Computed values

formula, system, functional, magnetic moment within the departing fragment's atomic spheres (at 72.32 fs) [μB], magnetic moment within the departing fragment's atomic spheres (at 113.93 fs) [μB], magnetic moment within the departing fragment's atomic spheres (at 163.69 fs) [μB], magnetic moment within the departing fragment's atomic spheres (at 218.76 fs) [μB], magnetic moment within the departing fragment's atomic spheres (at 293.63 fs) [μB]
"initially bare α-Al2O3(0001), then modified (O replaced by 2 F: 10.2 per nm²)", "recoil ejection of AlF from the surface, kick along the outward normal to the group AlF as a whole with ligands that it shared with its neighbours, which has 1 Al-O, 3 Al-F and 1 F-Al bonds to the surface and whose Al lies 2.74 Å below the highest atom, 1.37 nm² cell at 0 K, one trajectory after a recoil of 19.17 eV, the departing fragment being the kicked atoms with any ligands that hung on them, less any that have broken away", r2SCAN molecular dynamics, 0.00, 0.00, 0.00, 0.00, 0.00